When an O atom (bonded to 2 In and 1 Ga; 2.84 Å from the defect) at an O vacancy holding one H (charge -1; as H on metal; the missing O was bonded to 2 In and 1 Zn; nearest metals Zn at 1.8 Å, In at 2.3 Å, In at 2.3 Å, Ga at 3.2 Å and Ga at 3.7 Å) in underdense amorphous InGaZnO4 of density 4.75 g/cm³ is calculated with LAK on r2SCAN geometries (remark: such values missed their lab check; a learned potential made the glass; metals trap two of the electrons, and in HSE06 such forms are almost never as stable as charge +1), the NQCC C_Q for ¹⁷O is 4.00 MHz.